Computed values

HSE06 (partly with r2SCAN force constants) + T-matrix and Boltzmann transport predicts that As at an interstitial site in β-Si3N4 in P6_3/m, No. 176 (charge +2, 1 unpaired electron, no free-carrier scattering, 1e20 defects/cm³, 300 K, relaxation-time approximation) (remark: the same calculation in r2SCAN missed its lab check on dopants that give free carriers; the defect's scattering is probably a little low; leaves out scattering by the defect's spin or reorientation; this method makes the pure crystal's conductivity far too high; rough, as an atom is too loosely held to be harmonic) has a frequency below which phonons contribute 50% of κL of 4.5 THz and a phonon mean free path at 50% cumulative thermal conductivity of 230 nm.
r2SCAN gives Rh in Fm-3m, No. 225 (under a constant hydrostatic pressure of 4 GPa, in shear on (111) along [11-2], other stresses relaxed, stress and strain counted from the hydrostatic state) a τ_true(γ = 17.5%) of 12.7 GPa.